DFT results

crystal & case & method & remark & Bader charge of Hf (ground state) [e] & Bader charge of Hf (with the core hole, counting its charge) [e] \\
\hline
aminated (001) surface of monoclinic HfO$_2$ with 3.8 bridging NH$_2$ and 3.8 bridging OH groups per nm² & surface Hf atom (bonded to 5 O and N, and to Cl of the adsorbate; 1.3 Å below the adsorbate-free surface's top heavy atom) beside intact adsorbed Cl2, adsorbed at an areal density of 0.95/nm² & r²SCAN on r²SCAN+rVV10 geometries & the surface is metastable, as it has a lower form; at best metastable, as a reacted form is lower; a bond of the surface opens & 2.59 & 2.72 \\